DFT results

BeCN₂ [#119] | DFT-PBEsol (remark: without LO-TO splitting) | maximum zone-center phonon frequency (no LO-TO splitting) 2155 1/cm
LuAgOSe [#129] | DFT-r2SCAN | formation energy per atom -2.10 eV/atom
rock-salt InN | DFT-HSE06 | lattice constant a 4.639 Å | ρ_calc 8.574 g/cm³ | avg. NN distance rNN 2.319 Å | shortest bond length from N to its first coordination sphere 2.319 Å | distance from N to its farthest first-shell neighbor 2.319 Å; vs observed: InN (P63mc): density = 7 g/cm³
Cu₃Ag [#187] | PET-MAD-S 1.6 (machine-learned potential) | C44 35.06 GPa | Hill-averaged Poisson ratio 0.339 | polycrystalline P-wave velocity 4.399 km s⁻¹ | transverse elastic wave velocity in the polycrystal 2.169 km s⁻¹ | elastic-constant Debye temperature TD 307.2 K